With r2SCAN+rVV10, we obtain for the reaction SiH2(g) + H* → SiH3* (insertion in a surface bond) at a surface C atom on H-covered 4H-SiC(000-1) (0.98 nm² cell) a TS distance between the Si and C atoms that become bonded of 2.26 Å, a TS distance between the Si and H atoms that become bonded of 1.53 Å, a transition-state interatomic distance of the C–H bond broken in the reaction of 1.47 Å and a lower-bound estimate of the transition structure's imaginary frequency of 1071 cm^-1.